Simulation summary

compound  space group  case  theory  remark  result
Ga₂InAs₂Sb  P3m1  -  DFT-LDA  doubtful  density of states within about 0.2 eV of the Fermi level 0.031 states/eV per atom
beta-YPS (110)  -  5.4-Å-thick slab  PBE0@PBE  -  calculated smallest direct gap 6.237 eV
CuAu-ordered GaAlN₂  -  neutral native N interstitial (Nᵢ), 32-site supercell  GGA-PBEsol  -  largest shift of a host atom 0.782 Å
Sn₂SSe₃  Pc  two-dimensional structure, 1L nanosheet  DFT-LDA  doubtful  ionization potential 6.28 eV
AgAuI₂  R3m  -  PBE0@PBE  -  calculated smallest direct gap 1.842 eV
MoWTeS₃  -  two-dimensional structure  GGA-PBE  -  energy of formation -0.59 eV per atom
CdSb  Pbca  (010) surface, 12.2 Å film  DFT-LDA  -  mean distance to the nearest neighbour 2.762 Å; distance between the film's outermost nuclei 10.13 Å; shortest distance between two atoms 2.731 Å
Pd₅ScI₂  I4/mmm  two-dimensional structure, 1L nanosheet  DFT-LDA  -  energy of formation -0.64 eV per atom
SiGeCO₂  C222₁  -  PBE+D3(BJ)  -  volume 11.4 Å³ per atom
BiFeV  F4̄3m  -  SevenNet-0 (machine-learned potential)  -  elastic constant C11 138.3 GPa; elastic constant C12 73.19 GPa; elastic constant C44 -56.39 GPa
carborundum (SiC)  P3m1  substitutional N on the C site (NC) (site 2 of 5), 1 out of 20  GGA-PBE  -  substitution energy -0.23 eV
Re2B  I4/mcm  -  r²SCAN  -  density of states within about 0.4 eV of the Fermi level 0.446 states/eV per atom
SnNiAuIn (112̄0)  P3m1  8.3-Å-thick slab  GGA-PBE  -  work function 4.42 eV
FeB-type PtY (010)  Pnma  9.0-Å-thick slab  PW91  -  work function 3.12 eV
alpha-cristobalite-like carbon dioxide (001)  -  7.0-Å-thick slab  GGA-PBEsol  -  ionization potential 9.09 eV
TiHfS₄ (010)  Pc  6.2-Å-thick slab  GGA-PBE  -  electron affinity 5.34 eV